DFT-r2SCAN gives CoMgMn₃Ni₃ in R3̄m, No. 166 an average volume per atom of 12.4 Å3/atom. DFT-r2SCAN predicts that Au₃Lu₂Pt₃ in R3̄m, No. 166 has a calculated electronic band gap of 0.00 eV. DFT-PBE predicts that As₄Fe₃Na₄ in P4̄2m, No. 111 has an average volume per atom of 20.0 Å3/atom. DFT-r2SCAN predicts that NbMoFeB2 in Cmmm has a net magnetization of 0.00 μB/atom. r²SCAN+rVV10 predicts that LiPt2Zn in I4/mmm has a net magnetization of 0.00 μB/atom. r²SCAN+U gives MnO₃Zr in R3c, No. 161 a net magnetization of 0.00 μB/atom. DFT-PBEsol predicts that CeN₃Th in P2₁/c, No. 14 has a mass density of 9.18 g/cc. r²SCAN+U gives HMnO₂ in Fdd2, No. 43 an E_f of -1.69 eV/atom. Experimentally, HMnO2 (monoclinic, P21/c) has a formation enthalpy of -577 kJ/mol (298 K). r²SCAN+rVV10 predicts that As₂K₂Sn in Ibam, No. 72 has a mass density of 3.48 g/cc, an energy relative to competing phases of 14 meV per atom and a cohesive energy E_c of 2.82 eV/atom. DFT-HSE06 gives K₃O₄Sb in P2/c, No. 13 an average volume per atom of 16.3 Å3/atom. r²SCAN+U predicts that AuF₅Ni in P4/mmm, No. 123 has a calculated electronic band gap of 1.59 eV. DFT-r2SCAN predicts that Li₂ScTl in F4̄3m, No. 216 has an average volume per atom of 19.5 Å3/atom. r²SCAN+rVV10 gives CdCl₄Pb in I4₁/amd, No. 141 an average volume per atom of 25.3 Å3/atom. DFT-r2SCAN predicts that Gd₂Ni₂Sn in Immm, No. 71 has a mass density of 9.02 g/cc, an energy relative to competing phases of 27 meV per atom, a cohesive energy E_c of 4.67 eV/atom and a DOS at E_F of 0.61 per eV per atom. DFT-r2SCAN predicts that Cs₂GaLi₃O₄ in Ibam, No. 72 has an E_f of -1.92 eV/atom. DFT-r2SCAN gives PSc₂ in R3̄m, No. 166 a mass density of 3.06 g/cc, a cohesive energy E_c of 4.88 eV/atom and a DOS at E_F of 0.82 per eV per atom. r²SCAN+rVV10 predicts that KMn₂PS in Cmcm, No. 63 has a maximum magnetic moment on an individual atom of 3.78 Bohr magnetons, a saturation magnetic polarisation J_s of 0.00 T and an energy gain of the FM state over the most stable alternative spin configuration of -583.8 meV per magnetic atom. r²SCAN+U gives FeAlN2F6 in Ima2 an average volume per atom of 12.7 Å3/atom. DFT-r2SCAN predicts that Cu₃Ga in Pm3̄m, No. 221 has a mass density of 8.91 g/cc, an energy relative to competing phases of 10 meV per atom, a cohesive energy E_c of 3.73 eV/atom and a DOS at E_F of 0.28 per eV per atom. r²SCAN+rVV10 gives CuGeISe in P3m1, No. 156 a calculated electronic band gap of 0.63 eV. DFT-r2SCAN predicts that Fe2P-type Mn₂P has a volume increase of the magnetic state relative to the nonmagnetic state of 16.06 % and a Σ_M of 5.17 %. G0W0@r²SCAN gives K2P3 in Fmmm a calculated min. direct gap (G0W0, incl. SOC) of 1.97 eV and a calculated E_g,dir − E_g (G0W0+SOC) of 0.00 eV. DFT-r2SCAN predicts that PRe₃S₃ in R3̄, No. 148 has a mass density of 8.56 g/cc and a cohesive energy E_c of 5.44 eV/atom. DFT-r2SCAN predicts that B₆Ni₂TaV in Amm2, No. 38 has a bulk modulus K of 289 GPa. r²SCAN+U predicts that Ba₃Fe₄MoO₁₂ in C2, No. 5 has an average volume per atom of 16.7 Å3/atom. DFT-r2SCAN gives SrAgP in P63/mmc a calculated electronic band gap of 0.59 eV. r²SCAN+rVV10 predicts that O₅PaTa in C2/c, No. 15 has an E_f of -3.51 eV/atom. DFT-r2SCAN gives FeMn₃Y₂ in R3̄m, No. 166 a net magnetization of 0.00 μB/atom. DFT-r2SCAN predicts that Cr₃Li₃S₈V₂ in P3̄m1, No. 164 has a mass density of 3.58 g/cc, an energy relative to competing phases of 14 meV per atom and a cohesive energy E_c of 4.30 eV/atom. DFT-r2SCAN predicts that L12 In₃Th has a mass density of 9.06 g/cc, an energy relative to competing phases of -120 meV per atom, a cohesive energy E_c of 3.73 eV/atom and a DOS at E_F of 0.58 per eV per atom. In the lab, it shows a density of 9.25 g/cm³ (L12, 298 K, X-ray powder diffraction). DFT-PBE predicts that DyIr4Ge2 in P42/mnm (remark: 4f moments left out) has a net magnetization of 0.00 μB/atom. DFT-r2SCAN gives Co₂Ga₉Gd₂Ru₃ in I4/mmm, No. 139 a calculated electronic band gap of 0.00 eV.